r2SCAN meta-GGA predicts that face-centered cubic rhodium has a bulk modulus K of 283 GPa. Experimentally, Rh (Fm-3m) has a bulk modulus of 270.4 GPa (measurement temperature between 1 and 300 K). r2SCAN meta-GGA gives Sr2AuAg (No. 123) a ρ of 6.986 g/cm^3, an average nearest-neighbor distance of 3.314 Å, a cell parameter a of 3.849 Å, a lattice parameter c of 7.702 Å and a ⟨d_NN⟩ (Au site, 8-fold coordination) of 3.294 Å. DFT (PBEsol) gives YSeCl (No. 216) (cell parameters taken from LaSeCl) a threshold energy for strong absorption (10 per micrometer) of 2.955 eV, a reflectivity R(λ = 589 nm) of 22.56 %, a n at 589 nm of 2.809, an optical extinction coefficient at a wavelength of 589 nm of 0.000, a n at 193 nm of 1.735 and an optical extinction coefficient at a wavelength of 193 nm of 1.615. r2SCAN meta-GGA gives InAlPAs (Pmm2) (+2% biaxial strain in the (001) plane) a cell parameter a of 4.152 Å, a unit cell dimension b of 4.180 Å, a lattice parameter c of 5.668 Å, a ρ of 4.181 g/cm^3, an average nearest-neighbor distance of 2.472 Å and a minimum first-shell distance around P of 2.421 Å.